* HfZr3C2Si2 (Pm): DFT-PBE (remark: doubtful: it includes the strain energy of another functional's geometry) mixing energy relative to Zr2CSi and Hf2CSi in the Pmc21 structure -5.322 meV/atom
* HfZrCSi (Pmc21): MACE-MPA-0 (machine-learned potential) (remark: doubtful: the cell and its end members may not have kept one structure) mixing energy relative to Zr2CSi and Hf2CSi in the Pmc21 structure -3.658 meV/atom